First-principles data

gas-phase dissociative ionization e⁻ + MoCp2(NH2)2 → MoCp(NH2)2⁺ + Cp + 2 e⁻; PBE0-D3(BJ)//ωB97X-D3(BJ) (remark: not checked against measurements; a ground state's spin is unsure); thermochemical threshold energy at 0 K: 8.13 eV
the gas-phase ion-pair formation e⁻ + HfCl2(OH) → HfCl2⁺ + OH⁻ + e⁻; PBE0-D3(BJ)//ωB97X-D3(BJ) (remark: not checked against measurements); thermochemical threshold energy at 0 K: 11.48 eV